Computed values

With ωB97M-V//r²SCAN+rVV10, we obtain for the reaction Hf(C2H5)2* + 2 Cl* → Hf vacancy + HfCl2(C2H5)2(g) at a top Hf atom (originally bonded to 4 O and 3 Cl) on m-HfO₂(1̄11) chlorinated to 9.2 Cl per nm² (1.31 nm² cell) (remark: not checked against measurements; includes the strain of a crowded layer; may include a rearrangement of the surface) a desorption energy of the etch product of 2.01 eV.
With ωB97M-V//r²SCAN+rVV10, we obtain for the reaction Al(NH3)2* + 3 F* → AlF3(NH3)2(g) at the added Al atom (originally bonded to 5 F) on α-AlF₃(011̄2) with an added AlF₃ monomer (1.92 nm² cell) (remark: not checked against measurements; a state may be metastable) a desorption energy of the etch product of 3.51 eV.
Calculations on the reaction Al(PMe3)* + 3 F* → Al vacancy + AlF3(PMe3)(g) at a top Al atom (originally bonded to 3 F and 3 O) on α-Al₂O₃(0001) slab with a fluorinated surface holding 10.2 F per nm² (in a rebuilt form of the surface, 1.37 nm² cell) with r²SCAN+rVV10 (remark: not checked against measurements; a state may be metastable; the starting site has a lower form; the surface has many rebuilt forms, and lower ones may exist) yield a desorption energy of the etch product of 5.25 eV.
With HSE06-D3(BJ)//r²SCAN+rVV10, we obtain for the reaction Hf* + 4 F* → HfF4(g) at the added Hf atom (originally bonded to 6 F) on HfF4(100) with one added HfF4 unit (1.52 nm² cell) (remark: not checked against measurements) a desorption energy of the etch product of 1.69 eV.
With rev-vdW-DF2//r²SCAN+rVV10, we obtain for the reaction Zr(hfac)4* → Zr vacancy + Zr(hfac)4(g) at a top Zr atom (originally bonded to 6 F) on β-ZrF₄(1̄11) surface (1.80 nm² cell) (remark: not checked against measurements; crowded by its periodic images) a desorption energy of the etch product of 0.83 eV.
With HSE06-D3(BJ)//r²SCAN+rVV10, we obtain for the reaction GaBr2* + F* → Ga vacancy + GaFBr2(g) at a top Ga atom (originally bonded to 3 F and 2 O) on fluorinated β-Ga2O3(010), with 11.6 F per nm² (1.37 nm² cell) (remark: not checked against measurements; a state may be metastable; the surface is metastable, as it has a lower form) a desorption energy of the etch product of 4.13 eV.